Relaxed structures from a DFT study of a free-standing 1.02 nm diameter [100] nanowire of Al3Ti (I4/mmm); D022 structure, 20 atoms per repeat

They can include metastable forms, forms that only their symmetry keeps from distorting, and reference structures, such as a clean host or a free molecule. Many lattices were held, and may come from another functional.

A wire (15 Al and 5 Ti atoms), relaxed in PBEsol:
20
Lattice="3.8223 0 0 0 21 0 0 -10.5 18.1865" pbc="T F F"
Al 0 5.25 5.727
Ti 1.911 3.372 5.985
Ti 1.911 7.128 5.985
Al 0 1.446 6.35
Al 0 9.054 6.35
Al 1.911 5.25 8.017
Al 1.911 1.384 8.14
Al 0 3.437 8.059
Al 0 7.063 8.06
Al 1.911 9.116 8.14
Ti 0 1.473 10.097
Al 1.911 3.373 10.104
Al 1.911 7.127 10.104
Ti 0 9.027 10.097
Ti 0 5.25 10.201
Al 1.911 1.347 11.959
Al 1.911 9.153 11.959
Al 0 3.281 12.168
Al 1.911 5.25 12.193
Al 0 7.219 12.168

A wire (15 Al and 5 Ti atoms), relaxed in r2SCAN:
20
Lattice="3.8223 0 0 0 21 0 0 -10.5 18.1865" pbc="T F F"
Al 0 5.25 5.777
Ti 1.911 3.353 5.968
Ti 1.911 7.147 5.968
Al 0 1.424 6.373
Al 0 9.077 6.373
Al 1.911 5.25 8.022
Al 1.911 1.39 8.136
Al 0 3.423 8.06
Al 0 7.077 8.06
Al 1.911 9.11 8.136
Ti 0 1.436 10.096
Al 1.911 3.359 10.1
Al 1.911 7.14 10.1
Ti 0 9.064 10.097
Ti 0 5.25 10.197
Al 1.911 1.354 11.969
Al 1.911 9.145 11.969
Al 0 3.269 12.15
Al 0 7.231 12.15
Al 1.911 5.25 12.164

A wire (15 Al and 5 Ti atoms, net moment 3.4 μB), relaxed in r2SCAN:
20
Lattice="3.8223 0 0 0 21 0 0 -10.5 18.1865" pbc="T F F"
Al 0 5.25 5.922
Ti 1.911 3.287 5.97
Ti 1.911 7.213 5.97
Al 0 1.349 6.376
Al 0 9.151 6.377
Al 1.911 5.25 8.003
Al 1.911 1.369 8.14
Al 0 3.377 8.05
Al 0 7.123 8.05
Al 1.911 9.131 8.14
Ti 0 1.43 10.092
Al 1.911 3.355 10.089
Al 1.911 7.145 10.089
Ti 0 9.07 10.093
Ti 0 5.25 10.175
Al 1.911 1.347 11.953
Al 1.911 9.153 11.953
Al 0 3.272 12.131
Al 0 7.227 12.132
Al 1.911 5.25 12.16
